Q: What does PET-OMat-S (machine-learned potential) give for hexagonal HfCo6Ge6 (P6/mmm) (under uniaxial strain of -1% in the [11-20] direction)?
A: The E_strained − E_unstrained is 0.998 meV per atom and the longitudinal stress in uniaxial tension (+) or compression (−) is -2.473 GPa.

Q: What does PET-MAD-S 1.6 (machine-learned potential) give for LaB12Pb (P4/mmm) (-1% biaxial strain in the (001) plane)?
A: The volume is 10.3 Å³ per atom.

Task: estimate the DFT-PBEsol result for tetragonal Rb2ScAgCl6 (P4/mmm) (under uniaxial strain of +3% in the [110] direction).
Answer: calculated minimum direct energy gap 2.212 eV

Q: What does MACE-MPA-0 (machine-learned potential) give for tetragonal Zn2Cd2O3S (P4/mmm) (remark: without LO-TO splitting)?
A: The highest Γ-point phonon frequency is 546 cm-1.

Q: What does DFT (LDA) give for monoclinic Co2InSb (P2_1) (under uniaxial strain of +0.75% in the [001] direction) (remark: doubtful: the average over energy may be far from the value at the Fermi level itself, and can even change the other way)?
A: The electronic density of states near the Fermi level (within about 0.2 eV) is 0.628 states/eV per atom.

Q: What does CHGNet 0.3.0 (machine-learned potential) give for orthorhombic Ag4Cu3Al (Pmm2) (under biaxial strain of +3% in the (100) plane)?
A: The E_strained − E_unstrained is 9.964 meV per atom and the mean biaxial stress (tension positive) is 3.457 GPa.

Task: estimate the RPBE result for rutile WO2.
Answer: formation energy -1.67 eV/atom
As measured, WO2 (P21/c) has a formation enthalpy of -134 kcal/mol, or -1.94 eV/atom.

Q: What does PBE+D3(BJ) give for AlBN2 (P3m1) (at 3 GPa)?
A: The dilatation ΔV/V is -6.989 %.

Q: What does DFT-r2SCAN give for a sheet of NbTeSe?
A: The formation energy is -0.73 eV/atom.

Task: estimate the PBE+D3(BJ) result for cubic GaAs (Fm-3m) (using the InAs cell parameters).
Answer: electronic density of states near the Fermi level (within about 0.2 eV) 0.690 states/eV per atom and mean Fermi velocity ⟨vF⟩ 8.509 10⁵ m/s

Q: What does GW (G0W0@PBE) give for Li4SrSe2I2 (P4/mmm) (+2% uniaxial strain along [110])?
A: The calculated minimum direct energy gap is 3.883 eV.

Q: What does DFT-PBE give for trigonal Pb2HgS3 (P-3m1)?
A: The formation energy is -0.37 eV/atom.

Q: What does DFT-PBE give for hcp Ag (P63/mmc)?
A: The electronic density of states near the Fermi level (within about 0.2 eV) is 0.278 states/eV per atom and the mean Fermi velocity ⟨vF⟩ is 13.45 10⁵ m/s.

Q: What does DFT-PBE give for Ca2V2O5 (Pbam) (+2.4% uniaxial strain along [100]) (remark: not the ground state)?
A: The electronic density of states near the Fermi level (within about 0.4 eV) is 0.512 states/eV per atom, the degree of spin polarisation around EF is 66.24 %, the maximum local spin moment is 1.618 μB, the E_strained − E_unstrained is 2.249 meV per atom and the longitudinal stress in uniaxial tension (+) or compression (−) is 2.371 GPa.

Task: estimate the PBE+SOC result for rock-salt TlBr (Fm-3m) (on the lattice of TlI).
Answer: effective mass of electrons 0.41 mₑ
Measurements on unstrained TlBr (cubic, Pm-3m) find an electron mass of 0.5 m_e (polaron).

Q: What does DFT-PBE give for monoclinic Co2Pt2PdNi (C2/m) (under 1.5 GPa)?
A: The electronic density of states near the Fermi level (within about 0.2 eV) is 1.084 states/eV per atom, the degree of spin polarisation around EF is -59.37 % and the maximum local spin moment is 1.928 μB.